Computed values

r2SCAN gives BaGaGe (space group P-6m2) a reflection dip wavelength λ_dip of 740 nm and a R_min at the reflectivity dip of 33 %.
r²SCAN+rVV10 gives FrLuCuS3 (francium lutetium copper sulfide) (space group Cmcm) a mean Bader charge on francium atoms of 0.83 e, a mean Bader charge on lutetium atoms of 1.97 e, a mean Bader charge on copper atoms of 0.60 e and a mean Bader charge on sulfur atoms of -1.13 e.